Computed values

[rev-vdW-DF2] chd adsorbed on Rh(111) precovered with 6.0 Cl per nm², 1.01 nm² cell, chd: 1,3-cyclohexadiene: d_min(C–Rh), adsorbate C to surface Rh = 2.13 angstrom, max. C-C bond length (adsorbate) = 1.54 angstrom